Simulation summary

Within r2SCAN molecular dynamics, the recoil ejection of HfF from the surface of reconstructed bare m-HfO₂ (001), with O swapped for 2 F at 11.4 nm⁻² (one trajectory at a recoil energy of 22.13 eV, collective outward-normal kick to HfF including bridging ligands, 3 Hf-O, 3 Hf-F and 1 F-Hf surface bonds, Hf 1.41 Å below the highest atom, 1.06 nm² cell, 0 K, departing species defined as the kicked atoms and any ligands hanging on them, excluding any that split off) (remark: may be off, as the trajectory didn't conserve energy well) is found to have a kinetic energy of the departing fragment along the surface normal at t = 313.66 fs of 2.00 eV and a kinetic energy of the departing fragment along the surface normal at t = 351 fs of 2.21 eV.